DFT results

Cl adatom layer on RuAl(110) terminated by both Al and Ru atoms (1.01 nm² cell) was studied in rev-vdW-DF2, where its work function (5.9 per nm²) equals 5.07 eV, its mean Bader charge per adsorbate (5.9 per nm²) equals -0.61 e, its work function (7.9 per nm²) equals 5.02 eV, its mean Bader charge per adsorbate (7.9 per nm²) equals -0.61 e, its work function (9.9 per nm²) equals 5.41 eV and its mean Bader charge per adsorbate (9.9 per nm²) equals -0.59 e.
an adlayer of Cp on Si-terminated C54-TiSi2(111) (1.82 nm² cell) was studied in rev-vdW-DF2, where its work function (5.0 per nm²) equals 4.25 eV and its mean Bader charge per adsorbate (5.0 per nm²) equals -0.62 e.
An isolated 0.24 nm thick (111) slab of scandium trialuminide (Pm-3m) (1 atomic layer) was studied in PBEsol on rescaled r²SCAN geometries (remark: this method missed its lab check on elements' work functions), where its work function equals 4.24 eV.
a pseudomorphic Ta overlayer on bare TiN(111)-Ti (1 monolayer) was studied in r²SCAN+rVV10 (remark: the slab's magnetism may be an artefact), where its work function equals 5.00 eV, its shortest distance from the first layer to substrate Ti equals 2.79 Å, its Bader charge per atom of the first layer equals -0.46 e, its magnitude of the top layer's Hirshfeld spin moment per atom equals 0.28 μB and its top layer's d-band centre relative to the Fermi level equals 1.19 eV.
A free-standing 0.77 nm thick (100) film of Ir (Fm-3m) (4 atomic layers, with 6.7 O atoms/nm² adsorbed in an ordered layer on the top face) was studied in PBEsol on rescaled r²SCAN geometries (remark: this method missed its lab check on elements' work functions), where its work function (mean of the top and bottom faces) equals 5.94 eV.
an adlayer of EtCp on Rh(111) (1.57 nm² cell) was studied in rev-vdW-DF2, where its work function (2.5 per nm²) equals 3.64 eV, its mean Bader charge per adsorbate (2.5 per nm²) equals -0.26 e, its work function (3.2 per nm²) equals 3.80 eV and its mean Bader charge per adsorbate (3.2 per nm²) equals -0.24 e.
an adlayer of atomic F on Si/Ti-terminated Ti5Si3(0001) (1.44 nm² cell) was studied in rev-vdW-DF2 (remark: lies above a mixture of thinner and denser layers in rev-vdW-DF2; the program warned about an electronic state), where its work function (10.4 per nm²) equals 6.63 eV and its mean Bader charge per adsorbate (10.4 per nm²) equals -0.70 e.
An unsupported Ø 0.66 nm nanowire with [110] axial orientation, made of aluminium (Fm-3m) (6 atoms per repeat) was studied in r2SCAN (remark: this method missed its lab check on elements' work functions), where its work function equals 4.43 eV.